Within r²SCAN, the cesium platinum protactinium oxide Cs2PtPa3O12 (space group R-3m) is found to have a hole mass (in the ab plane) of 7.7 m_e and a hole mass (along c) of 2.8 m_e.
Within r²SCAN, Ti3CBi (space group Cmcm) is found to have a states at the Fermi level of 0.57 per eV per atom.
Within r²SCAN, intermetallic YZr2Ga (space group Cmcm) is found to have a mean Bader basin volume (Y) of 18.4 Å³, a mean Bader basin volume (Zr) of 21.5 Å³ and a mean Bader basin volume (Ga) of 33.2 Å³.
Within r2SCAN shifted to the HSE06 gap, ZnTiNb2O8 (space group P2) is found to have an onset of direct absorption at 1 per μm of 4.23 eV, a calculated onset above band gap of 0.10 eV, an onset of direct absorption at 10 per μm of 4.59 eV, a direct absorption at 589 nm of 0.00 per μm and an efficiency of an ideal solar cell 0.5 μm thick by direct absorption of 0.0 %.